Simulation summary

GGA-PBEsol run on Cs3TeO4H (P-43m) finished: bulk modulus = 19 GPa
GGA-PBEsol run on Cd1 Te3 Zn2 (Cc), biaxially strained by -1.5% in the (001) plane finished: energy relative to the unstrained cell = 3.996 meV/atom, mean in-plane stress, positive in tension = -1.455 GPa